Compound, Symmetry, Theory, Result
Pb4MgSe2Te3, #160, HSE06, theoretical density 7.546 g/cc; ⟨dNN⟩ 3.072 angstrom; lattice parameter a 4.412 angstrom; c-axis length 54.58 angstrom; mean distance between the magnesium site and the 6 closest atoms 2.958 angstrom
Ag3BiS4, #12, r²SCAN, theoretical density 6.615 g/cc; ⟨dNN⟩ 2.562 angstrom; lattice parameter a 10.52 angstrom; b lattice parameter 7.797 angstrom; c-axis length 4.046 angstrom; β angle of the conventional unit cell 90.85 degrees
Pd3TeSe, R3, r²SCAN, theoretical density 8.670 g/cc; ⟨dNN⟩ 2.571 angstrom; average distance between Te and its 6 nearest neighbours 2.673 angstrom; average distance between Se and its 6 nearest neighbours 2.570 angstrom
TiNbP2, #164, r²SCAN, theoretical density 5.286 g/cc; ⟨dNN⟩ 2.514 angstrom; lattice parameter a 3.411 angstrom; c-axis length 6.322 angstrom; mean distance between the niobium site and the 6 closest atoms 2.547 angstrom
Ga3SbN3As, #156, r²SCAN, theoretical density 5.863 g/cc; ⟨dNN⟩ 2.033 angstrom; lattice parameter a 3.272 angstrom; c-axis length 13.68 angstrom; mean distance between the antimony site and the 3 closest atoms 2.235 angstrom
Hf4Si3GeS4, #121, r2SCAN+rVV10, theoretical density 8.298 g/cc; ⟨dNN⟩ 2.600 angstrom; lattice parameter a 5.013 angstrom; c-axis length 15.91 angstrom; mean distance between the hafnium site and the 9 closest atoms 2.727 angstrom
SrBaNH, #160, HSE06, theoretical density 4.577 g/cc; ⟨dNN⟩ 2.686 angstrom; lattice parameter a 3.882 angstrom; c-axis length 20.01 angstrom; mean distance between the barium site and the 6 closest atoms 2.894 angstrom
AgPbIrH6, #156, r²SCAN, theoretical density 8.336 g/cc; ⟨dNN⟩ 1.809 angstrom; lattice parameter a 4.999 angstrom; c-axis length 4.725 angstrom; mean distance between the silver site and the 9 closest atoms 2.433 angstrom
SrHfNb2O8, #164, r²SCAN, theoretical density 4.729 g/cc; ⟨dNN⟩ 1.918 angstrom; lattice parameter a 5.878 angstrom; c-axis length 6.805 angstrom; mean distance between the niobium site and the 4 closest atoms 1.848 angstrom
Rh2PtInB, #123, r²SCAN, theoretical density 12.29 g/cc; ⟨dNN⟩ 2.243 angstrom; lattice parameter a 4.142 angstrom; c-axis length 4.146 angstrom; mean distance between the platinum site and the 2 closest atoms 2.073 angstrom
MoTaAlC, #187, r²SCAN, theoretical density 9.510 g/cc; ⟨dNN⟩ 2.303 angstrom; lattice parameter a 3.060 angstrom; c-axis length 13.61 angstrom; mean distance between the molybdenum site and the 3 closest atoms 2.112 angstrom
MoNi4, #166, r²SCAN, theoretical density 9.358 g/cc; ⟨dNN⟩ 2.482 angstrom; lattice parameter a 2.566 angstrom; c-axis length 30.89 angstrom; mean distance between the nickel site and the 12 closest atoms 2.538 angstrom
Co2PdAl3, #164, r²SCAN, theoretical density 6.772 g/cc; ⟨dNN⟩ 2.479 angstrom; lattice parameter a 4.125 angstrom; c-axis length 5.079 angstrom; average distance between Pd and its 8 nearest neighbours 2.557 angstrom; average distance between Co and its 8 nearest neighbours 2.519 angstrom
HgCdSTe, R3m, r²SCAN, theoretical density 6.426 g/cc; ⟨dNN⟩ 2.626 angstrom; lattice parameter a 4.423 angstrom; c-axis length 21.63 angstrom; mean distance between the mercury site and the 4 closest atoms 2.701 angstrom
InAl5As3P3, #156, r²SCAN, theoretical density 3.487 g/cc; ⟨dNN⟩ 2.414 angstrom; lattice parameter a 3.990 angstrom; c-axis length 19.60 angstrom; mean distance between the phosphorus site and the 4 closest atoms 2.408 angstrom
Mg2HfTiO6, R3, HSE06, theoretical density 5.696 g/cc; ⟨dNN⟩ 1.967 angstrom; lattice parameter a 5.179 angstrom; c-axis length 13.96 angstrom; average distance between Ti and its 6 nearest neighbours 1.981 angstrom; average distance between Hf and its 6 nearest neighbours 2.089 angstrom